the reaction CHC* → CH* + C* on Ir(211) | r2SCAN+rVV10//rev-vdW-DF2 (remark: not checked against measurements) | reaction energy (each species adsorbed separately) 0.16 eV
bare α-Al2O3(0001), surface Al atom (bonded to 5 O; 1.1 Å below the adsorbate-free surface's top heavy atom; one of 2 alike) beside reacted NF3 (split into NO (with O from the slab, with no bond to the surface) and 3 × F (on Al)), coverage 0.73 per nm² | HSE06 ΔSCF on r2SCAN+rVV10 geometries (remark: its lab check passed, but had no case like this; other products may be lower) | core-level Al 2p3/2 binding-energy shift (relative to the substrate's own line) 0.13 eV
amorphous Ga2O3, O atom (bonded to 3 Ga; 3.83 Å from the defect) at an O vacancy (charge +2; the missing O was bonded to 3 Ga; nearest metals Ga at 2.6 Å, Ga at 2.8 Å, Ga at 2.8 Å, Ga at 3.0 Å and Ga at 3.2 Å) | LAK on r2SCAN geometries (remark: such values missed their lab check; a learned potential made the glass) | quadrupole coupling C_Q of ¹⁷O 5.17 MHz
diamond cubic Si [Fd-3m], Zn on Si's site next to a vacancy of Si, charge -1, spin 1/2, about Cs symmetry, nucleus: Zn with 6 Si at 2.72 to 2.78 Å, part of the defect, 2.78 Å from the atom with the most spin | r2SCAN on HSE06 geometries | quadrupole coupling eQVzz/h of ⁶⁷Zn -4.49 MHz | net spin on the atom (in its Voronoi cell) 0.002 electrons
CH3C(NH)NH2(a) → CH3C(N)NH2(a) + H(a) on CoAl(110)-Al/Co | optB88-vdW//rev-vdW-DF2 (remark: the same calculation in rev-vdW-DF2 missed its lab check) | activation barrier from the adsorbed reactant 0.49 eV | energy of the transition state relative to the gas-phase reactant -1.22 eV
bixbyite In2O3 [Ia-3, cubic], P_O defect, μ_tot(q = +4) = 1 μB, μ_tot(q = +3) = 0 μB | DD-r2SCAN (remark: it has rearranged away from the named sites; one charge is never the lowest (negative U); one vibration describes it poorly; the host also self-traps holes; such values missed their lab check) | emission width at 0 K (hole capture at charge +3) 0.34 eV
breakdown of CCHC(O)CHC already adsorbed on rhodium (211) into CCHCO* and CHC* | rev-vdW-DF2 (remark: this method missed its lab check) | activation barrier from the adsorbed reactant 0.53 eV
the Σ33 (225)[1-10] symmetric tilt grain boundary in fcc Al | PBEsol + Landauer transport (remark: the same calculation in r2SCAN missed its lab check; a lower structure may exist; may depend on the cell's size; the boundary changed form in its last relaxation) | specific resistance 0.350 fΩ m² | mean electron reflection probability 34.5 % | Landauer conductance per area 0.9862 ×10¹⁵ S/m²